DFT results

acetic acid adsorbed on dried amorphous SiO2, with strained, exposed Si and 1.4 free OH per nm², coverage 0.69 per nm², reacted: split into C2H3O2 (on Si) and H (on O), 1 O-H bond opened by rev-vdW-DF2//r2SCAN+rVV10 (remark: the same calculation in r2SCAN+rVV10 missed its lab check; one small patch, and a learned potential made the glass; the surface is metastable, as it has a lower form; other products may be lower) => reaction energy for chemisorption from the gas, with reaction at the surface (negative = exothermic) -2.08 eV